DFT results

AlTiCo10 (Imm2); DFT-LDA (remark: doubtful: it includes the strain energy of another functional's geometry); energy of formation -0.11 eV per atom